Calculated properties

| Crystal | Case | Functional | Remark | Atom-projected weight of Ti at the conduction band edge E_C [%] | Conduction band edge spin splitting (minority minus majority) [eV] |
|---|---|---|---|---|---|
| P63mc ZnO containing 1.2×10²¹ cm⁻³ of Ti_Zn substitutional defects (2.78% of Zn sites) | periodically repeated neutral dopants, lattice constants fixed at the undoped r2SCAN values, no SOC | TASK on r2SCAN geometries | not checked against measurements; dopant states pin the Fermi level, so the carrier count is an estimate | 0.8 | 0.013 |